First-principles data

r2SCAN+rVV10 run on ZrO2, polar orthorhombic phase (Pca21), (101)-oriented film, -1% biaxial strain (remark: not checked against measurements) finished: mean static permittivity (at fixed strain) = 24.3, static permittivity normal to the film (at fixed strain) = 24.3, mean optical permittivity = 5.07, static permittivity along the long axis a (at fixed strain) = 21.1, static permittivity along b (at fixed strain) = 25.4, static permittivity along the polar axis c (at fixed strain) = 26.4
transition-state theory on rev-vdW-DF2//r2SCAN+rVV10 run on Mo(110) (clean surface), reaction [C6H17N2Si]* + Mo(NtBu)2(NMe2)2 → NMe2* + [C6H17N2Si]Mo(NtBu)2(NMe2)* (Mo(NtBu)2(NMe2)2 = bis(tert-butylimido)bis(dimethylamido)molybdenum) at a full inhibitor layer of bis(dimethylamino)dimethylsilane (bound by SiMe2(NMe2)2 → SiC6H17N2* + ½ H2; 2.0 per nm²), 1.54 nm² slab cell, gas phase at 10 Pa (remark: not checked against measurements; a higher saddle may lie on the way; from a constrained structure, not a true saddle; with estimated vibrations) finished: Arrhenius activation energy of the reaction from the adsorbed state (250 °C) = 3.39 eV, log10 of the rate constant of the reaction from the adsorbed state in s⁻¹ (250 °C) = -23.1, log10 of the reverse rate constant in s⁻¹ (250 °C) = -3.6, log10 of the reaction probability per collision (250 °C) = -37.6
ωB97M-V//ωB97X-D3(BJ) run on gas-phase TiF3(NH2) fragmenting into TiF2(NH2) and atomic fluorine (remark: not checked against measurements) finished: bond dissociation energy at 0 K = 5.64 eV
rev-vdW-DF2//r2SCAN+rVV10 run on TiN(111), with a full layer of O in the places of the next N, and H on one O in three, carrying the product of O-H* + RuCp2 → O-Ru(C5H5)* + CpH, reaction Ru(C5H5)* + H2 → RuH(C5H5)* + H* (with that H on an atom that held the fragment), slab cell with a surface area of 0.93 nm² (remark: not checked against measurements) finished: activation barrier (from the adsorbed state) = 0.75 eV, transition-state energy (relative to the separated reactants) = 0.64 eV, reaction energy (from the separated reactants to the adsorbed products) = 0.47 eV
r²SCAN run on vacant O site near the interface of the Hf0.5Zr0.5O2/SiO2 stack on the (001) face of Si, 2.3 Å into the amorphous SiO2 from interface 3, the second interface of SiO2 with Hf0.5Zr0.5O2, at a site bonded to 2 Si (remark: one site in one model; shallow levels aren't counted) finished: stable charge across the gap of Si = 0.00 e
ωB97M-V//ωB97X-D3(BJ) run on gaseous P(OMe), name: methoxophosphorus finished: P 3p share of the extra electron's orbital in the relaxed anion = 92 %, root-mean-square radius of the extra electron's orbital in the relaxed anion = 1.8 Å
r2SCAN+rVV10 run on amorphous HfO2 network, reaction Hf-O + H2O → Hf-OH + H-O of one molecule with one Hf-O bond, for cleavage of one 2.08 Å bond selected for a low transition-state energy, where the attacked Hf has 6 O neighbors and the departing O has 3 Hf neighbors, with angles of 106° and 147° to the bond at that O (remark: this method missed its lab check on reaction energies; a learned potential made the glass; other bonds change too; the search is unsure in glasses with a metal; the attacked bond doesn't fully break) finished: free energy of reaction (each gas at 1 bar, 25 °C) = -0.26 eV, free energy of reaction (each gas at 1 bar, 400 °C) = 0.41 eV, free energy of reaction (each gas at 1 bar, 900 °C) = 1.26 eV
r2SCAN+rVV10 run on short-circuited metal-ferroelectric-metal capacitor of P4mm PbTiO3(001) with SrO-terminated SrRuO3(001) as the metal, 17 cation planes thick, ending in TiO2, cubic perovskite SrRuO3 strained to fit the film, abrupt single-domain model, with Hf in place of all the outermost cations at its top interface, polarized away from the top interface, planes counted from the interface that the polarization points away from (remark: not checked against measurements) finished: mean cation Bader charge in cation plane 1 = 2.57 e, mean cation Bader charge in cation plane 2 = 1.38 e, mean cation Bader charge in cation plane 3 = 2.32 e, mean cation Bader charge in cation plane 4 = 1.44 e, mean cation Bader charge in cation plane 5 = 2.31 e, mean cation Bader charge in cation plane 6 = 1.44 e
r2SCAN+rVV10 run on parallel bilayer of H-MoTe2 midway between AbA BcB and AbA CaC stacking, planes listed from the bottom, A/B/C for anions, vertical displacement field given as D/ε0, positive values point upward, atomic coordinates frozen (remark: not checked against measurements) finished: energy relative to AbA BcB stacking at 2 V/nm = 17.75 meV per unit cell
r²SCAN run on amorphous InGaZnO4 generated with a cooling rate of 270 K/ps, Ga atom (bonded to 5 O at 1.81 to 2.12 Å), undefected host, quenched structure no. 5 (remark: such values missed their lab check; a learned potential made the glass) finished: quadrupole coupling C_Q of ⁷¹Ga = -22.3 MHz, field-gradient asymmetry η = 0.15
r2SCAN+rVV10 run on zinc blende Al0.75Sc0.25N with Ge on 6.25% of the cation sites and compensating vacancies on 2.08% of the cation sites, stress-free, one quasi-random Al32Sc12Ge3N48 cell (remark: the same calculation in HSE06 missed its lab check) finished: calculated band gap (counting any defect levels) = 2.26 eV
LAK ΔSCF on r2SCAN geometries run on W(001)/orthorhombic Hf0.5Zr0.5O2/W(001) stack with 6.0 extra O atoms per nm², Hf atom (bonded to 6 O at 2.01 to 2.15 Å; 3.1 Å into the orthorhombic Hf0.5Zr0.5O2 from the electrode's outer plane that the polarization points away from) in a stack (remark: atoms' shifts narrowly missed their lab check; one small model of the interface; the stack has a lower, rebuilt form; the shift's zero is unsure by a few tenths of an eV; the frozen core made Hf's shifts 21% too large in test molecules) finished: core-level Hf 4f binding-energy shift (relative to the mean line 3 to 5.5 Å from the metal in the orthorhombic Hf0.5Zr0.5O2) = -0.12 eV
scalar-relativistic ωB97M-V run on isolated system of one neutral helium atom and one neutral lithium atom, zero of energy at infinitely separated atoms, lowest electronic state obtained (remark: not checked against measurements) finished: interaction energy (0.25 Å apart) = 137.2 eV, interaction energy (0.3 Å apart) = 101.4 eV, interaction energy (0.35 Å apart) = 77.18 eV, interaction energy (0.4 Å apart) = 59.74 eV, interaction energy (0.45 Å apart) = 46.61 eV, interaction energy (0.5 Å apart) = 36.51 eV
GGA-PBEsol run on Si3N4 [P63/m, no. 176], β-Si3N4-type phase, (01-10)[0001] slip system, shear with all other strains free to relax (remark: not checked against measurements) finished: engineering shear strain at the peak stress = 22.8 %
CCSD(T)//ωB97X-D3(BJ) run on gas-phase ion-pair dissociation e⁻ + GeCl(NH2) → Ge(NH2)⁺ + Cl⁻ + e⁻ (remark: not checked against measurements) finished: thermochemical threshold energy at 0 K = 7.46 eV
GGA-PBEsol run on neodymium-doped wurtzite AlN (16.7% of cation sites), zero stress, single Al40Nd8N48 SQS, monodomain state (remark: not checked against measurements) finished: elastic constant C11 = 282 GPa, elastic constant C12 = 130 GPa, elastic constant C13 = 108 GPa, elastic constant C33 = 284 GPa, elastic constant C44 = 78 GPa
PBEsol on r2SCAN+rVV10 geometries run on anatase TiO2 with 1 Mg for Ti and 2 Sb for Ti in 8 formula units, lowest arrangement found, stress-free, space group P2, the ideal anatase cell's axes a ≤ b (remark: not checked against measurements) finished: mean Born effective charge of Ti along a = 5.64 e, mean Born effective charge of Ti along b = 5.64 e, mean Born effective charge of Ti along c = 5.11 e, mean Born effective charge of Sb along a = 5.75 e, mean Born effective charge of Sb along b = 5.75 e, mean Born effective charge of Sb along c = 4.88 e
r2SCAN+rVV10 run on (101) surface of α-cristobalite SiO2 with a single-silanol density of 4.9 nm⁻², C atom (in C12H31MoN4; bonded to 3 H and N; one of 4 alike) of the adsorbed product of the step O-H* + Mo(NtBu)2(NMe2)2 → O-Mo(NtBu)(NHtBu)(NMe2)2*, coverage = 0.61/nm2 (remark: the product may have lower forms) finished: shortest bond length C-H = 1.09 Å, longest bond length C-H = 1.10 Å, bond length C-N = 1.45 Å, height above the adsorbate-free surface's top heavy atom = 1.1 Å
HSE06-D3(BJ) on r2SCAN+rVV10 geometries run on van der Waals stack of two oppositely oriented HfS2 monolayers in the AbC AcB arrangement, -2% equibiaxial strain, bottom-up stacking notation, uppercase anions (remark: not checked against measurements) finished: electrostatic potential step (vacuum above minus below) = 38.7 mV
B2GP-PLYP-D3(BJ)//ωB97X-D3(BJ) run on EI fragmentation of gaseous Al(NH3) to Al⁺ (Al(NH3) + e⁻ → Al⁺ + NH3 + 2e⁻) (remark: not checked against measurements; a structure keeps a stray imaginary mode) finished: thermochemical threshold energy at 0 K = 6.35 eV
r2SCAN+rVV10 run on SiMe3F adsorbed on Si(100)-(2×1), with one Cl on each dimer atom, 0.85 intact molecules per nm² (remark: not checked against measurements) finished: adsorption energy (negative if bound) = -0.28 eV
HSE06 (partly with r2SCAN force constants) + T-matrix and Boltzmann transport run on GaAs, As vacancy, +1 charge state, excluding phonon scattering by free carriers (remark: the same calculation in r2SCAN missed its lab check on dopants that give free carriers; the defect's scattering is probably a little low; a lower structure may have been missed; this charge state may not be the stable one) finished: threshold defect concentration (lowering the lattice thermal conductivity at 300 K by 10%) = 2.7e+18 cm⁻³, threshold defect concentration (lowering the lattice thermal conductivity at 300 K by 50%) = 4.4e+19 cm⁻³
r²SCAN run on RuGa [Pm-3m], slip by 1/2[1-11] on (110) (remark: not checked against measurements; a lower, probably false magnetic state was set aside; this method probably overstates the magnetism) finished: unstable stacking fault energy (relaxed only along the normal) = 845 mJ/m², fraction of the slip at the energy's maximum (relaxed only along the normal) = 0.5, fault energy after the whole slip (relaxed only along the normal) = 648 mJ/m²
rev-vdW-DF2 run on the reaction CHCHCHCHCHO* → CHCHCCHCHO* + H* on Cu(111) (remark: this method missed its lab check) finished: activation barrier from the adsorbed reactant = 1.12 eV
r2SCAN + transition-state theory with a kT/h prefactor run on O-vacancy defect near the Al2O3–In0.5Ga0.5As(001) (cation-terminated) interface, 1.0 Å into the amorphous Al2O3 from interface 1, the upper cation-terminated (001) face of In0.5Ga0.5As against Al2O3, total charge +1, reaction: H in the O vacancy → the vacancy + H on a nearby anion (remark: one path at one site in one model; not checked against measurements) finished: log10 of the zero-point-corrected forward rate per second (at 125 °C) = -17.5, log10 of the zero-point-corrected forward rate per second (at 400 °C) = -4.9, log10 of the zero-point-corrected reverse rate per second (at 125 °C) = 4.4, log10 of the zero-point-corrected reverse rate per second (at 400 °C) = 8.1
r2SCAN+rVV10 run on Al_6 adsorbed on a 2D h-BN monolayer, best structure from the search, no reaction with the substrate (remark: this method missed its lab check) finished: binding energy per atom against isolated adatoms (positive if bound) = 1.87 eV, energy to detach one atom as an isolated adatom = 2.82 eV, energy per atom relative to the bulk metal = 1.57 eV, binding energy per atom against free atoms (positive if bound) = 2.17 eV, energy to split into adsorbed clusters of 4 and 2 atoms = 3.83 eV, energy to split into adsorbed clusters of 3 and 3 atoms = 3.88 eV
r2SCAN with HSE06 band edges run on MgO, carbon replacing oxygen (C(O)) (remark: such peaks were too low in GaN) finished: emission peak if radiative (hole capture at charge -1) = 2.73 eV
r²SCAN run on NbP [I41md, no. 109], freestanding 1.09-nm-thick (112)-oriented thin film, [1-10] transport at 300 K, 10 atomic planes, top and bottom surfaces differ, upper one terminated by Nb (remark: not checked against measurements; magnetic here, unlike the bulk, perhaps spuriously; functionals differ widely on its moments) finished: ballistic conductance per width (Fermi level shifted by -0.2 eV) = 1.50 G₀/nm, ballistic conductance per width (Fermi level shifted by -0.1 eV) = 2.01 G₀/nm, ballistic conductance per width (Fermi level shifted by +0.1 eV) = 2.17 G₀/nm, ballistic conductance per width (Fermi level shifted by +0.2 eV) = 2.74 G₀/nm
r²SCAN run on CoSi2 [Fm-3m, no. 225], fluorite structure finished: Bader charge of Si (on the site beside 4 Co and 6 Si) = 0.61 e, Bader charge of Co (on the site beside 8 Si) = -1.23 e
optB86b-vdW on r2SCAN geometries run on Ti2N [P42/mnm], Al migration by the vacancy mechanism, on Ti's site, paired with a vacancy of Ti (remark: not checked against measurements; activation energies built on it missed their lab check) finished: migration barrier (in all three dimensions) = 2.28 eV, top of the highest hop in which the guest moves (above the lowest guest-vacancy pair) = 0.85 eV
LAK with a full core hole on r2SCAN geometries run on amorphous In-Ga-Zn oxide (In:Ga:Zn = 1:1:4), O atom (neighbours Ga at 1.83 Å (which has 4 O), Zn at 1.92 Å (4 O), Zn at 1.98 Å (4 O)), defect-free, quenched sample 2, 1 eV broadening, energy scale calibrated to ZnO's measured peak (remark: not checked against measurements; a learned potential made the glass) finished: peak cross-section of the O K-edge absorption (1st of 2 peaks) = 1.29 Mb, peak cross-section of the O K-edge absorption (2nd of 2 peaks) = 0.89 Mb
ωB97M-V//ωB97X-D3(BJ) run on the gas-phase dissociative electron attachment e⁻ + C2H → CH + C⁻, parent molecule: ethynyl radical (remark: not checked against measurements) finished: thermochemical threshold energy at 0 K = 6.13 eV